According to PET-OMat-S (machine-learned potential), Cu₃Si₂ [R-3m] has a lowest optical phonon at the zone centre (negative if imaginary) of 81.63 cm⁻¹. According to GGA-PBEsol, Sn₃Sb₂As [I4/mmm] has a lowest optical phonon at the zone centre (negative if imaginary) of -44.01 cm⁻¹. At the rVV10 level, BiSb₂GaSe₆ [Cm] shows a lowest optical phonon at the zone centre (negative if imaginary) of 34.31 cm⁻¹. According to MACE-MPA-0 (machine-learned potential), Sn₆Au₂Mn [Immm] (remark: doubtful: it relaxed to a cell whose proportions differ from the given one's by over 8%) has a lowest optical phonon at the zone centre (negative if imaginary) of 33.63 cm⁻¹.